Computed values

r²SCAN+rVV10 gives the reaction Ga-O + HF → Ga-F + H-O of one molecule with one Ga-O bond in glassy InGaZnO4 (at a representative 1.9 Å Ga–O bond, attacked Ga coordinated by 5 O, leaving O by 1 Ga and 3 In at 95°, 97° and 134° to the bond) (remark: this method missed its lab check on reaction energies; a learned potential made the glass; other bonds change too; the search is unsure in glasses with a metal; the molecule falls apart with no barrier; the attacked bond doesn't fully break) an energy of reaction from the separated gas molecule and glass, negative when energetically favored of -0.16 eV.

rev-vdW-DF2 predicts that AlH(CH3)2F* + TiF3* -> Al(CH3)2F* + TiHF3* on Al-terminated Al3Ti (110) (remark: this method puts whole depositions too far uphill) has a reaction energy with each species adsorbed separately of -0.57 eV.

r²SCAN+rVV10//rev-vdW-DF2 predicts that SiCl2F(a) → SiClF(a) + Cl(a) on the (110) face of CsCl-prototype RuSi terminated by both Ru and Si (remark: not checked against measurements) has a reaction energy with each species adsorbed separately of 0.53 eV.

rev-vdW-DF2//r²SCAN+rVV10 gives the etch step *RuO3 + *Cl → RuO3Cl(g) (the Ru is an adatom, and takes Cl from the terrace) on Ru(0001) at a terrace loading of 1.0 Cl/nm² (periodic surface cell, 1.01 nm² in area) (remark: not checked against measurements; the open-shell product is less sure) a reaction energy including product desorption of 6.17 eV.